Al in Si(001) exposed to H at Δμ_H = −0.12 eV
functional: LDA
surface energy: 0.373 J/m²
clearing potential: -1.05 eV
mean surface stress: 0.441 N/m
distance to a phase boundary: 0.085 eV

bismuth in germanium (001) strained by −1.5% and exposed to antimony at Δμ = −0.36 eV
functional: DFT-r2SCAN
surface energy: 0.600 J/m²
clearing potential: -0.808 eV
distance to a phase boundary: 0.45 eV
segregation energy: -2.02 eV